rev-vdW-DF2 predicts that the reaction MoCp(CO)2(NO)* → Mo(cyclo[CCHCHCHCH])(CO)2(NO)* + H* on Mo(110) precovered with 4.6 NH per nm² (1.75 nm² cell) (remark: the barrier may be far too high, as the path may not begin at the reactant's lowest pose) has a C–H distance in the transition state, breaking bond of 1.45 angstrom, a magnitude of the TS imaginary frequency with the slab atoms held fixed of 1002 cm⁻¹, a net adsorbate charge at the transition state from Bader analysis of -2.64 e and an E_ZPE(TS) − E_ZPE(IS) of -0.17 eV.
rev-vdW-DF2 gives the reaction Cu(hfac)(vtms)* → Cu(CF3C(O)CC(CF3)O)(vtms)* + H* on Al-terminated θ-CuAl2(001) precovered with 1.6 hfac per nm² (1.83 nm² cell, hfac: hexafluoroacetylacetonate, vtms: vinyltrimethylsilane, SiC5H12) (remark: the surface itself rearranges; the layer rearranges into a higher form than its reference, and a lower one may exist) a C–H distance in the transition state, breaking bond of 1.72 angstrom, a magnitude of the TS imaginary frequency with the slab atoms held fixed of 970 cm⁻¹, a net adsorbate charge at the transition state from Bader analysis of -3.27 e and an E_ZPE(TS) − E_ZPE(IS) of -0.21 eV.
rev-vdW-DF2 gives the reaction Rh(C2H4)2(acac)* → Rh(CH3C(O)CHC(CH2)O)(C2H4)2* + H* on Rh(211) precovered with 7.9 NH per nm² (1.78 nm² cell, acac: acetylacetonate) a C–H distance in the transition state, breaking bond of 1.52 angstrom, a magnitude of the TS imaginary frequency with the slab atoms held fixed of 930 cm⁻¹, a net adsorbate charge at the transition state from Bader analysis of -0.24 e and an E_ZPE(TS) − E_ZPE(IS) of -0.14 eV.
rev-vdW-DF2 gives the reaction Ru(cymene)(tmm)* → Ru(cyclo[C(CH(CH3)2)CHCHC(CH2)CHCH])(tmm)* + H* on Ru(0001) precovered with 5.0 O per nm² (1.59 nm² cell, cymene: p-cymene, tmm: trimethylenemethane) a C–H distance in the transition state, breaking bond of 1.44 angstrom, a magnitude of the TS imaginary frequency with the slab atoms held fixed of 845 cm⁻¹, a net adsorbate charge at the transition state from Bader analysis of 0.04 e and an E_ZPE(TS) − E_ZPE(IS) of -0.20 eV.
rev-vdW-DF2 predicts that conversion of the ring species cyclo[C(CC)CHCHCHCH]* to cyclo[C(CC)CCHCHCH]* with release of H* onto Al/Ru-terminated RuAl(110) has a C–H distance in the transition state, breaking bond of 1.59 angstrom, a magnitude of the TS imaginary frequency with the slab atoms held fixed of 869 cm⁻¹, a net adsorbate charge at the transition state from Bader analysis of -1.48 e and an E_ZPE(TS) − E_ZPE(IS) of -0.14 eV.
rev-vdW-DF2 predicts that the reaction CH3CH* → CH2CH* + H* on Al/Cu-terminated η2-CuAl(001) (axes b < c < a) has a C–H distance in the transition state, breaking bond of 1.80 angstrom, a magnitude of the TS imaginary frequency with the slab atoms held fixed of 638 cm⁻¹, a net adsorbate charge at the transition state from Bader analysis of -1.49 e and an E_ZPE(TS) − E_ZPE(IS) of -0.16 eV.
rev-vdW-DF2 gives Ir(CH₂CHCH₂)₃* → Ir(CH₂CHCH₂)₂(CH₂CHCH)* + H* on Ir(211) precovered with 5.5 H/nm² (surface cell area 1.82 nm²) (remark: the barrier may be too high, as the path starts above the reactants' lowest state) a C–H distance in the transition state, breaking bond of 1.54 angstrom, a magnitude of the TS imaginary frequency with the slab atoms held fixed of 806 cm⁻¹, a net adsorbate charge at the transition state from Bader analysis of -0.21 e and an E_ZPE(TS) − E_ZPE(IS) of -0.11 eV.
rev-vdW-DF2 predicts that the reaction Rh(CH2CHCH2)(CO)2* → Rh(CH2CCH2)(CO)2* + H* on Si-terminated MnP-type RhSi(011) (axes b < a < c) precovered with 7.6 I per nm² (1.58 nm² cell) has a C–H distance in the transition state, breaking bond of 1.96 angstrom, a magnitude of the TS imaginary frequency with the slab atoms held fixed of 459 cm⁻¹, a net adsorbate charge at the transition state from Bader analysis of -0.48 e and an E_ZPE(TS) − E_ZPE(IS) of -0.24 eV.
rev-vdW-DF2 gives the elementary step cyclo[C(CHC)CHCHCHCH]_ads → cyclo[C(CHC)CCHCHCH]_ads + H_ads at the Al-terminated Ni₂Al₃(101̄1) surface a C–H distance in the transition state, breaking bond of 1.64 angstrom, a magnitude of the TS imaginary frequency with the slab atoms held fixed of 1279 cm⁻¹, a net adsorbate charge at the transition state from Bader analysis of -3.68 e and an E_ZPE(TS) − E_ZPE(IS) of -0.18 eV.
rev-vdW-DF2 gives loss of one H atom from adsorbed CHCHCHCHCH to the surface, forming CHCHCHCHC* and H*, on Si-terminated Mo₅Si₃(110) a C–H distance in the transition state, breaking bond of 1.73 angstrom, a magnitude of the TS imaginary frequency with the slab atoms held fixed of 699 cm⁻¹, a net adsorbate charge at the transition state from Bader analysis of -2.51 e and an E_ZPE(TS) − E_ZPE(IS) of -0.13 eV.
rev-vdW-DF2 gives the reaction Ni(Me-amd)2* → Ni(CH3NC(CH3)NCH2)(Me-amd)* + H* on Ni(111) (Me-amd: N,N'-dimethylacetamidinate) a C–H distance in the transition state, breaking bond of 1.52 angstrom, a magnitude of the TS imaginary frequency with the slab atoms held fixed of 973 cm⁻¹, a net adsorbate charge at the transition state from Bader analysis of -0.62 e and an E_ZPE(TS) − E_ZPE(IS) of -0.16 eV.
rev-vdW-DF2 gives the reaction Ru(Me-amd)2(CO)2* → Ru(CH3NC(CH3)NCH2)(Me-amd)(CO)2* + H* on Ru/Si-terminated CsCl-type RuSi(110) (Me-amd: N,N'-dimethylacetamidinate) (remark: the barrier may be too low, as DFT didn't follow the whole path) a C–H distance in the transition state, breaking bond of 1.75 angstrom, a magnitude of the TS imaginary frequency with the slab atoms held fixed of 619 cm⁻¹, a net adsorbate charge at the transition state from Bader analysis of -0.91 e and an E_ZPE(TS) − E_ZPE(IS) of -0.21 eV.
rev-vdW-DF2 gives the decomposition of surface-bound CH₃C(O)CHCHCHCH to surface-bound CH₂C(O)CHCHCHCH and hydrogen adatom on Pt(111) a C–H distance in the transition state, breaking bond of 1.50 angstrom, a magnitude of the TS imaginary frequency with the slab atoms held fixed of 829 cm⁻¹, a net adsorbate charge at the transition state from Bader analysis of 0.09 e and an E_ZPE(TS) − E_ZPE(IS) of -0.14 eV.
rev-vdW-DF2 predicts that the reaction CH3CH2CH3* → CH3CH2CH2* + H* on Al-terminated D023-ZrAl3(110) has a C–H distance in the transition state, breaking bond of 1.57 angstrom, a magnitude of the TS imaginary frequency with the slab atoms held fixed of 1193 cm⁻¹, a net adsorbate charge at the transition state from Bader analysis of -0.91 e and an E_ZPE(TS) − E_ZPE(IS) of -0.17 eV.
rev-vdW-DF2 gives the reaction Hf(CH3)2Cp2* → Hf(cyclo[CCHCHCHCH])(CH3)2(Cp)* + H* on Si-terminated HfSi(210) (axes b < c < a) a C–H distance in the transition state, breaking bond of 1.61 angstrom, a magnitude of the TS imaginary frequency with the slab atoms held fixed of 1037 cm⁻¹, a net adsorbate charge at the transition state from Bader analysis of -0.68 e and an E_ZPE(TS) − E_ZPE(IS) of -0.20 eV.
rev-vdW-DF2 gives the reaction Co(CH3CH(CH2)CH3)(tmeda)Cl* → Co(CH3C(CH2)CH3)(tmeda)Cl* + H* on Al/Co-terminated CoAl(110) (tmeda: tetramethylethylenediamine) (remark: the barrier may be far too high, as the path may not begin at the reactant's lowest pose) a C–H distance in the transition state, breaking bond of 1.53 angstrom, a magnitude of the TS imaginary frequency with the slab atoms held fixed of 896 cm⁻¹, a net adsorbate charge at the transition state from Bader analysis of -1.15 e and an E_ZPE(TS) − E_ZPE(IS) of -0.10 eV.
rev-vdW-DF2 predicts that the reaction CpH* → (Cp)* + H* on Si/Ti-terminated Ti5Si3(0001) (remark: the program warned about an electronic state) has a C–H distance in the transition state, breaking bond of 1.45 angstrom, a magnitude of the TS imaginary frequency with the slab atoms held fixed of 839 cm⁻¹, a net adsorbate charge at the transition state from Bader analysis of -0.87 e and an E_ZPE(TS) − E_ZPE(IS) of -0.11 eV.
rev-vdW-DF2 predicts that the reaction C₂H₂* → CHC* + H* on Si-terminated ZrSi₂(021) (axes c < a < b) has a C–H distance in the transition state, breaking bond of 1.53 angstrom, a magnitude of the TS imaginary frequency with the slab atoms held fixed of 1098 cm⁻¹, a net adsorbate charge at the transition state from Bader analysis of -2.08 e and an E_ZPE(TS) − E_ZPE(IS) of -0.18 eV.
rev-vdW-DF2 gives the reaction Ti(C6H6)* → Ti(cyclo[CCHCHCHCHCH])* + H* on Si/Ti-terminated C54-TiSi2(131) (axes a < b < c) a C–H distance in the transition state, breaking bond of 1.75 angstrom, a magnitude of the TS imaginary frequency with the slab atoms held fixed of 985 cm⁻¹, a net adsorbate charge at the transition state from Bader analysis of 0.20 e and an E_ZPE(TS) − E_ZPE(IS) of -0.15 eV.
rev-vdW-DF2 gives the reaction Ni(dmap)2* → Ni(CH3N(CH3)CH2C(CH3)O)(dmap)* + H* on Ni/Si-terminated NiSi(010) (axes b < a < c) (dmap: 1-dimethylamino-2-propoxide) (remark: a much lower path may exist) a C–H distance in the transition state, breaking bond of 1.61 angstrom, a magnitude of the TS imaginary frequency with the slab atoms held fixed of 372 cm⁻¹, a net adsorbate charge at the transition state from Bader analysis of -0.94 e and an E_ZPE(TS) − E_ZPE(IS) of -0.18 eV.